Within r2SCAN+rVV10, RbAuBr4 [P21/c] is found to have an RMS atomic displacement (Br, a axis, 298 K) of 0.181 Å, an rms displacement u_rms of Br along [010] at T = 298 K of 0.182 Å and a 298 K rms displacement ⟨u_c²⟩^(1/2) of bromine atoms of 0.187 Å.
Within r2SCAN, KZr2(PO4)3 [R-3c] is found to have a 298 K rms displacement ⟨u_c²⟩^(1/2) of oxygen atoms of 0.119 Å and an rms vibrational amplitude of oxygen in a direction perpendicular to c at 298 K of 0.121 Å.
BiZn2VO6 [P-1] was studied in r2SCAN, where its RMS atomic displacement (V, a axis, 298 K) equals 0.078 Å, its rms displacement u_rms of V along [010] at T = 298 K equals 0.074 Å, its 298 K rms displacement ⟨u_c²⟩^(1/2) of vanadium atoms equals 0.082 Å, its RMS atomic displacement (O, a axis, 298 K) equals 0.103 Å, its rms displacement u_rms of O along [010] at T = 298 K equals 0.098 Å and its 298 K rms displacement ⟨u_c²⟩^(1/2) of oxygen atoms equals 0.107 Å.
D024 TiPd3 [P63/mmc] was studied in r2SCAN, where its 298 K rms displacement ⟨u_c²⟩^(1/2) of titanium atoms equals 0.078 Å, its rms vibrational amplitude of titanium in a direction perpendicular to c at 298 K equals 0.077 Å, its 298 K rms displacement ⟨u_c²⟩^(1/2) of palladium atoms equals 0.072 Å and its rms vibrational amplitude of palladium in a direction perpendicular to c at 298 K equals 0.070 Å.
Within r2SCAN, ZnBeS2 [#156] is found to have a 298 K rms displacement ⟨u_c²⟩^(1/2) of zinc atoms of 0.089 Å, an rms vibrational amplitude of zinc in a direction perpendicular to c at 298 K of 0.096 Å, a 298 K rms displacement ⟨u_c²⟩^(1/2) of beryllium atoms of 0.091 Å, an rms vibrational amplitude of beryllium in a direction perpendicular to c at 298 K of 0.096 Å, a 298 K rms displacement ⟨u_c²⟩^(1/2) of sulfur atoms of 0.077 Å and an rms vibrational amplitude of sulfur in a direction perpendicular to c at 298 K of 0.082 Å.
Within r2SCAN, La2Ni2Zn [Immm] is found to have an RMS atomic displacement (Zn, a axis, 298 K) of 0.101 Å, an rms displacement u_rms of Zn along [010] at T = 298 K of 0.102 Å and a 298 K rms displacement ⟨u_c²⟩^(1/2) of zinc atoms of 0.118 Å.
NiFe2(PO4)3 [#167] was studied in r2SCAN+U, where its 298 K rms displacement ⟨u_c²⟩^(1/2) of oxygen atoms equals 0.103 Å and its rms vibrational amplitude of oxygen in a direction perpendicular to c at 298 K equals 0.105 Å.
Within r2SCAN+rVV10, SrTeO3·H2O [#14] is found to have an RMS atomic displacement (Sr, a axis, 298 K) of 0.118 Å, an rms displacement u_rms of Sr along [010] at T = 298 K of 0.094 Å, a 298 K rms displacement ⟨u_c²⟩^(1/2) of strontium atoms of 0.100 Å, an RMS atomic displacement (H, a axis, 298 K) of 0.157 Å, an rms displacement u_rms of H along [010] at T = 298 K of 0.192 Å and a 298 K rms displacement ⟨u_c²⟩^(1/2) of hydrogen atoms of 0.160 Å.
CaGeF6 [R-3] was studied in r2SCAN, where its 298 K rms displacement ⟨u_c²⟩^(1/2) of calcium atoms equals 0.106 Å, its rms vibrational amplitude of calcium in a direction perpendicular to c at 298 K equals 0.115 Å, its 298 K rms displacement ⟨u_c²⟩^(1/2) of germanium atoms equals 0.092 Å, its rms vibrational amplitude of germanium in a direction perpendicular to c at 298 K equals 0.103 Å, its 298 K rms displacement ⟨u_c²⟩^(1/2) of fluorine atoms equals 0.148 Å and its rms vibrational amplitude of fluorine in a direction perpendicular to c at 298 K equals 0.147 Å.
Ruddlesden–Popper Ca3Mn2O7 [#36] was studied in r2SCAN+U, where its RMS atomic displacement (Ca, a axis, 298 K) equals 0.070 Å, its rms displacement u_rms of Ca along [010] at T = 298 K equals 0.084 Å, its 298 K rms displacement ⟨u_c²⟩^(1/2) of calcium atoms equals 0.086 Å, its RMS atomic displacement (Mn, a axis, 298 K) equals 0.056 Å, its rms displacement u_rms of Mn along [010] at T = 298 K equals 0.052 Å and its 298 K rms displacement ⟨u_c²⟩^(1/2) of manganese atoms equals 0.052 Å.
Sr3B2S6 [#15] was studied in r2SCAN, where its RMS atomic displacement (Sr, a axis, 298 K) equals 0.105 Å, its rms displacement u_rms of Sr along [010] at T = 298 K equals 0.112 Å, its 298 K rms displacement ⟨u_c²⟩^(1/2) of strontium atoms equals 0.110 Å, its RMS atomic displacement (B, a axis, 298 K) equals 0.104 Å, its rms displacement u_rms of B along [010] at T = 298 K equals 0.100 Å and its 298 K rms displacement ⟨u_c²⟩^(1/2) of boron atoms equals 0.103 Å.
Within r2SCAN, α-HfF4 is found to have a 298 K rms displacement ⟨u_c²⟩^(1/2) of hafnium atoms of 0.058 Å, an rms vibrational amplitude of hafnium in a direction perpendicular to c at 298 K of 0.056 Å, a 298 K rms displacement ⟨u_c²⟩^(1/2) of fluorine atoms of 0.096 Å and an rms vibrational amplitude of fluorine in a direction perpendicular to c at 298 K of 0.089 Å.
Ba3ZrF10 [#63] was studied in r2SCAN, where its RMS atomic displacement (F, a axis, 298 K) equals 0.114 Å, its rms displacement u_rms of F along [010] at T = 298 K equals 0.136 Å and its 298 K rms displacement ⟨u_c²⟩^(1/2) of fluorine atoms equals 0.133 Å.
Within r2SCAN, MnCo6Al5 [#65] is found to have an RMS atomic displacement (Mn, a axis, 298 K) of 0.059 Å, an rms displacement u_rms of Mn along [010] at T = 298 K of 0.059 Å, a 298 K rms displacement ⟨u_c²⟩^(1/2) of manganese atoms of 0.057 Å, an RMS atomic displacement (Co, a axis, 298 K) of 0.061 Å, an rms displacement u_rms of Co along [010] at T = 298 K of 0.061 Å and a 298 K rms displacement ⟨u_c²⟩^(1/2) of cobalt atoms of 0.058 Å.
Within r2SCAN, Ba3InCl3F6 [P63/m] is found to have a 298 K rms displacement ⟨u_c²⟩^(1/2) of fluorine atoms of 0.117 Å and an rms vibrational amplitude of fluorine in a direction perpendicular to c at 298 K of 0.119 Å.
Within r2SCAN+rVV10, NbCl4 [#12] is found to have an RMS atomic displacement (Nb, a axis, 298 K) of 0.125 Å, an rms displacement u_rms of Nb along [010] at T = 298 K of 0.100 Å, a 298 K rms displacement ⟨u_c²⟩^(1/2) of niobium atoms of 0.137 Å, an RMS atomic displacement (Cl, a axis, 298 K) of 0.155 Å, an rms displacement u_rms of Cl along [010] at T = 298 K of 0.129 Å and a 298 K rms displacement ⟨u_c²⟩^(1/2) of chlorine atoms of 0.157 Å.
Within r2SCAN, Ca3InN3 [#63] is found to have an RMS atomic displacement (Ca, a axis, 298 K) of 0.082 Å, an rms displacement u_rms of Ca along [010] at T = 298 K of 0.088 Å, a 298 K rms displacement ⟨u_c²⟩^(1/2) of calcium atoms of 0.080 Å, an RMS atomic displacement (In, a axis, 298 K) of 0.074 Å, an rms displacement u_rms of In along [010] at T = 298 K of 0.079 Å and a 298 K rms displacement ⟨u_c²⟩^(1/2) of indium atoms of 0.085 Å.
ZnC2O4N4H6 [#7] was studied in r2SCAN+rVV10, where its RMS atomic displacement (H, a axis, 298 K) equals 0.189 Å, its rms displacement u_rms of H along [010] at T = 298 K equals 0.183 Å and its 298 K rms displacement ⟨u_c²⟩^(1/2) of hydrogen atoms equals 0.185 Å.
Within r2SCAN, gamma-LiAlSiO4 is found to have an RMS atomic displacement (Li, a axis, 298 K) of 0.108 Å, an rms displacement u_rms of Li along [010] at T = 298 K of 0.108 Å, a 298 K rms displacement ⟨u_c²⟩^(1/2) of lithium atoms of 0.125 Å, an RMS atomic displacement (Al, a axis, 298 K) of 0.077 Å, an rms displacement u_rms of Al along [010] at T = 298 K of 0.070 Å and a 298 K rms displacement ⟨u_c²⟩^(1/2) of aluminum atoms of 0.075 Å.
Within r2SCAN+rVV10, SrCaMgAsP [#36] is found to have an RMS atomic displacement (P, a axis, 298 K) of 0.080 Å, an rms displacement u_rms of P along [010] at T = 298 K of 0.092 Å and a 298 K rms displacement ⟨u_c²⟩^(1/2) of phosphorus atoms of 0.121 Å.
Within r2SCAN, ZnTa2O6 [#150] is found to have a 298 K rms displacement ⟨u_c²⟩^(1/2) of zinc atoms of 0.093 Å, an rms vibrational amplitude of zinc in a direction perpendicular to c at 298 K of 0.069 Å, a 298 K rms displacement ⟨u_c²⟩^(1/2) of tantalum atoms of 0.054 Å, an rms vibrational amplitude of tantalum in a direction perpendicular to c at 298 K of 0.056 Å, a 298 K rms displacement ⟨u_c²⟩^(1/2) of oxygen atoms of 0.071 Å and an rms vibrational amplitude of oxygen in a direction perpendicular to c at 298 K of 0.071 Å.
Within r2SCAN, CaRhF6 [#148] is found to have a 298 K rms displacement ⟨u_c²⟩^(1/2) of calcium atoms of 0.126 Å, an rms vibrational amplitude of calcium in a direction perpendicular to c at 298 K of 0.148 Å, a 298 K rms displacement ⟨u_c²⟩^(1/2) of rhodium atoms of 0.108 Å, an rms vibrational amplitude of rhodium in a direction perpendicular to c at 298 K of 0.124 Å, a 298 K rms displacement ⟨u_c²⟩^(1/2) of fluorine atoms of 0.167 Å and an rms vibrational amplitude of fluorine in a direction perpendicular to c at 298 K of 0.167 Å.
Mg3CoO4 [#65] was studied in r2SCAN+U, where its RMS atomic displacement (O, a axis, 298 K) equals 0.065 Å, its rms displacement u_rms of O along [010] at T = 298 K equals 0.065 Å and its 298 K rms displacement ⟨u_c²⟩^(1/2) of oxygen atoms equals 0.065 Å.
SrCa2S3 [Immm] was studied in r2SCAN, where its RMS atomic displacement (Sr, a axis, 298 K) equals 0.087 Å, its rms displacement u_rms of Sr along [010] at T = 298 K equals 0.084 Å, its 298 K rms displacement ⟨u_c²⟩^(1/2) of strontium atoms equals 0.089 Å, its RMS atomic displacement (Ca, a axis, 298 K) equals 0.092 Å, its rms displacement u_rms of Ca along [010] at T = 298 K equals 0.096 Å and its 298 K rms displacement ⟨u_c²⟩^(1/2) of calcium atoms equals 0.091 Å.